Computed values

Within RPBE on r2SCAN geometries, vacancy-mediated migration of Ge in Al₃Sc (Pm3̄m) (substituting for Al, as a complex with a vacant Al site) (remark: not checked against measurements; activation energies built on it missed their lab check) is found to have a migration energy for three-dimensional diffusion of 1.05 eV and a peak energy of the highest impurity–vacancy exchange step, measured from the most strongly bound impurity–vacancy pair of 0.82 eV.
Within harmonic transition-state theory on r2SCAN+rVV10//rev-vdW-DF2, the transfer of one H atom from adsorbed Cp to the Si-terminated TaSi₂(101̄2) surface to leave adsorbed cyclo[CCHCHCHCH] (remark: the same calculation in rev-vdW-DF2 missed its lab check on barriers) is found to have a log10 kf(200 °C) in s⁻¹ of 4.3, a log10 kf(300 °C) in s⁻¹ of 5.9, a log10 kf(400 °C) in s⁻¹ of 7.1 and a log10 of the reverse reaction rate per site in s⁻¹ at unit coverages and 300 °C of 2.8.
Al(CH₃)₃Cl* + Cu* → Al(CH₃)₂Cl* + Cu(CH₃)* on Al-terminated θ-CuAl₂(001) was studied in harmonic transition-state theory on r2SCAN+rVV10//rev-vdW-DF2 (remark: the same calculation in rev-vdW-DF2 missed its lab check on barriers; the saddle is only one stage's, and another may be higher; DFT didn't follow the whole path), where its log10 of the reverse reaction rate per site in s⁻¹ at unit coverages and 300 °C equals 5.9.
Within rev-vdW-DF2//r2SCAN+rVV10, the reaction GeH4(g) → GeH3* + H* (dissociative adsorption; GeH3 goes to the C atom and H to the Si atom) at an atom of a step's edge and the lower terrace's nearest (bare Si and bare C) on 4H-SiC(0001̄) with single-bilayer steps and hydrogen passivation everywhere but the reaction site (2.62 nm² surface cell) (remark: not checked against measurements) is found to have a ΔE_ads before reaction (negative if bound) of -0.24 eV, a reaction energy from separated reactants to product of -2.58 eV and an E(product, best site found) − E(separated reactants) of -3.51 eV.
Within rev-vdW-DF2//r2SCAN+rVV10, bis(diethylamino)silane adsorbed on bare tungsten(110) (1.13 nm² supercell) (remark: this method missed its lab check on desorption; crowded by its periodic images) is found to have an adsorption energy of the intact molecule, negative when bound of -3.50 eV.
Within r2SCAN, an O atom (bonded to 3 In and 1 Zn; 3.37 Å from the defect) at an O vacancy holding one H (charge +1; as H on metal; the missing O was bonded to 1 In and 3 Zn; nearest metals In at 2.0 Å, Zn at 2.1 Å, Zn at 2.2 Å, Zn at 2.7 Å and Zn at 3.2 Å) in amorphous In-Ga-Zn oxide (In:Ga:Zn = 3:1:1) (remark: such values missed their lab check; a learned potential made the glass) is found to have a C_Q (e²qQ/h) of ¹⁷O of 2.55 MHz and an asymmetry parameter η of the electric field gradient tensor of 0.49.
The reaction [C6H4S]H* + RuO4 → [C6H4S]ORuO2(OH)* at a full inhibitor layer of benzenethiol (bound by PhSH + NH2* → C6H5S* + NH3; 3.4 per nm²), less one molecule per cell, on amorphous Si₃N₄, surface groups: 4.3 NH₂/nm² + 4.3 NH/nm² (1.16 nm² supercell) was studied in r2SCAN+rVV10 (remark: not checked against measurements; from a constrained structure, not a true saddle; its edge-sharing tetrahedra may be unusually reactive; one patch of a glass that a learned potential made; the slab has a lower form; the true top may be higher), where its apparent activation energy relative to the separated reactants equals 0.24 eV and its activation barrier from the adsorbed state equals 0.82 eV.
Within r2SCAN + spin-orbit coupling + Boltzmann transport with a constant mean free path, LaI2 (I4/mmm) (r2SCAN structure) (remark: not checked against measurements; without dispersion, so weakly bound layers or chains may lie too far apart) is found to have a transverse ordinary magnetoresistance Δρ/ρ0 (three-axis mean, B × mean free path = 100 T·nm) of 0.27 %, a transverse ordinary magnetoresistance Δρ/ρ0 (three-axis mean, B × mean free path = 1000 T·nm) of 17 %, a three-axis-averaged longitudinal orbital magnetoresistance at Bλ = 100 T·nm of 0.28 % and a three-axis-averaged longitudinal orbital magnetoresistance at Bλ = 1000 T·nm of 16 %.
Within HSE06 on r2SCAN geometries, the twin lamella three spacings thick on (111) in GaSb (F-43m) (both faces together) (remark: not checked against measurements) is found to have a fault energy per unit area of 40.9 mJ/m².
Within HSE06, monoclinic P21/c ZrO₂ co-doped with Sc (3.12%) and Nb (3.12%) on the cation sublattice (zero pressure, one Zr₃₀ScNbO₆₄ SQS) (remark: not checked against measurements) is found to have a shortest edge length of the pseudo-cubic unit cell of 5.142 Å, an intermediate axis length of the pseudocubic unit cell of 5.189 Å and a longest pseudocubic lattice parameter of 5.319 Å.
A surface O atom (bonded to Si, and to Si of the adsorbate; 0.3 Å below the adsorbate-free surface's top heavy atom) beside the adsorbed product of the step O-H* + Si(nPr)Cl3 → O-Si(nPr)Cl2* + HCl on OH-terminated α-cristobalite SiO₂(101) bearing 4.9 single Si–OH groups per square nanometer (areal coverage of 0.61 per square nanometer) was studied in r2SCAN on r2SCAN+rVV10 geometries (remark: the product may have lower forms), where its initial-state Bader charge of O (no core hole) equals -1.63 e and its net Bader charge of the core-ionized oxygen atom, core-hole charge included equals -0.92 e.
A Ga atom (bonded to 5 O; 3.97 Å from the defect) at an O vacancy (charge 0; the missing O was bonded to 1 In, 1 Ga and 2 Zn; nearest metals Zn at 1.7 Å, Zn at 1.7 Å, Ga at 1.7 Å, In at 2.4 Å and In at 3.4 Å) in amorphous InGaZnO4 (cooled at 270 K/ps) was studied in HSE06 on r2SCAN geometries (remark: such values missed their lab check; a learned potential made the glass; includes a lasting rearrangement of the glass), where its ⁷¹Ga quadrupole coupling constant (C_Q) equals -11.3 MHz.
A Hf atom (bonded to 6 O at 1.95 to 2.63 Å; 2.8 Å into the amorphous HfO2 from the interface) in a stack of HfO2 on Ge(001) was studied in HSE06 ΔSCF (remark: atoms' shifts narrowly missed their lab check; one small model of the interface; the frozen core made Hf's shifts 21% too large in test molecules), where its core-level shift (CLS) of Hf 4f from its mean binding energy at interior sites of the amorphous HfO₂ equals -0.20 eV.
An O atom (bonded to 2 In and 1 Ga; to 2 In and 2 Ga without the defect; 3.87 Å from the defect) at an O vacancy holding two H (charge +2; as one H on metal and a hydroxyl; the missing O was bonded to 2 In and 1 Ga; nearest metals Ga at 1.9 Å, In at 2.3 Å, In at 2.3 Å, Ga at 3.6 Å and In at 3.7 Å) in amorphous In-Ga oxide (In:Ga = 1:1) was studied in r2SCAN (remark: such values missed their lab check; a learned potential made the glass), where its C_Q (e²qQ/h) of ¹⁷O equals 5.15 MHz and its asymmetry parameter η of the electric field gradient tensor equals 0.42.
the elementary step PF₂O* + * → PF₂* + O* on Rh(111) was studied in optB88-vdW//rev-vdW-DF2 (remark: the same calculation in rev-vdW-DF2 missed its lab check), where its forward barrier Ea,fwd, referenced to the adsorbed reactant equals 1.49 eV.
interstitial hydrogen in amorphous indium gallium zinc oxide (In:Ga:Zn = 5:1:6) (independent structural model 4 with 162 atoms) was studied in r2SCAN (remark: a learned potential made the glass; not checked against measurements; the RPA puts such levels lower in energy), where its position of the (+1/-1) defect level below the bottom of the conduction band (energetically most favourable site for each charge, hydride centres only at -1) equals -1.10 eV and its (+1/-1) charge transition level below the conduction band minimum, between the most stable site of each charge state equals -0.90 eV.
Within RPBE molecular dynamics, one impact of a neutral 25 eV H atom on bare Si(100), with buckled dimers (p(2×2)) (incident along the normal, aimed at a point 0.1 Å from the highest Si atom, on a line that passes 0.10 Å from Si at the top and 1.82 Å from Si 1.4 Å below the top, slab at 0 K) (remark: not checked against measurements; the pseudopotentials make the closest collision's repulsion too low; one trajectory, not a mean) is found to have a number of the slab's bonds left broken (between the atoms that remain, after relaxing) of 0.00 and a number of new bonds in the slab (between the atoms that remain, after relaxing) of 0.00.
the aqueous reaction Si(OH)₃-NHSiH₃ + F⁻ (Si–N cleavage, SiN_x cluster model) (plus 3 explicit H2O, etchant conc. 1 M, proceeding associatively) was studied in B3LYP-D4/C-PCM (remark: this method missed its lab check; ωB97M-V's Si-N barriers are far below those from measured etch rates), where its ΔG at 25 °C from the lower to the upper of the two points defining the ωB97M-V barrier equals 76.5 kJ mol⁻¹.
Within RPBE//rev-vdW-DF2, the reaction Ru(dmpd)* + H* → Ru* + Hdmpd* on Ru(0001) (Hdmpd: 2,4-dimethyl-1,3-pentadiene, dmpd: 2,4-dimethylpentadienyl) (remark: the saddle is only one stage's, and another may be higher; DFT didn't follow the whole path) is found to have an activation energy Ea (reference: reactants adsorbed separately) of 1.57 eV.
the reactant complex of the gas-phase reaction HfCpCl3 + cyclo[NHSiH2NHSiH2] → Hf(NHSiH2NHSiH2(cyclo[CHCHCHCHCH]))Cl3 (singlet; second reactant: a molecular model of a silazane ring of two Si; surface modeled: silicon nitride) was studied in r2SCAN-D4//ωB97X-D3(BJ) (remark: not checked against measurements; a structure keeps a stray imaginary mode), where its H(298 K) − ΣH(free reactants, 298 K) equals -51.1 kJ mol⁻¹.
Within HSE06 on r2SCAN geometries, an O atom (bonded to 3 In and 1 Zn; 2.60 Å from the defect) at interstitial H (charge +1; as a hydroxyl; nearest metals Ga at 2.3 Å, Zn at 2.7 Å, In at 2.7 Å, Ga at 2.9 Å and In at 2.9 Å) in amorphous InGaZnO_x (In/Ga/Zn molar ratio 1/3/2) (remark: such values missed their lab check; a learned potential made the glass; the sign means little, as η is near 1) is found to have a C_Q (e²qQ/h) of ¹⁷O of -1.99 MHz.
Within r2SCAN+rVV10 on rescaled rev-vdW-DF2 geometries, a substitutional Mo atom in the top layer of Pd(111) (remark: the same calculation in rev-vdW-DF2 missed its lab check on pure metals) is found to have a Mo_Pd defect formation energy with chemical potentials from solid Mo and solid Pd of -0.40 eV and an energy of the impurity at this site relative to the same kind of site 4.5 Å deep (negative means more stable here) of 0.83 eV.
Within PBE0-D3(BJ), the gas-phase reaction BH2(NEtMe) → BH2(NHMe) + C2H4 (remark: not checked against measurements) is found to have a ΔH^‡(298 K), single step of 356.0 kJ mol⁻¹ and a one-step activation entropy at 298 K and 1 bar of 13 J/(mol K).
Within r2SCAN on HSE06 geometries, Fe_Zr in monoclinic ZrO₂ (charge -1, spin 5/2, about C1 symmetry, nucleus: O with 3 Zr at 2.14 to 2.30 Å and 1 Fe at 2.17 Å, 2.17 Å from the atom with the most spin) is found to have an electric quadrupole interaction constant eQV_zz/h of O-17 of -1.20 MHz and a site spin magnetisation (Voronoi-cell integration) of 0.082 electrons.